Calculated properties

Calculations on dicobalt hexacarbonyl tert-butylacetylene adsorbed on amorphous SiO2 with 4.1 OH per nm² (coverage 0.69 per nm², intact) with r2SCAN+rVV10 (remark: this method missed its lab check; one small patch, and a learned potential made the glass; the surface is metastable, as it has a lower form) yield an adsorption energy, negative when adsorption is favourable of -1.04 eV.